NbTe2 (R-3m): theory against experiment

Density: calculated: r2SCAN+rVV10 7.01 g/cm³ | experiment: 7.62 g/cm³ (rhombohedral, distorted octahedral)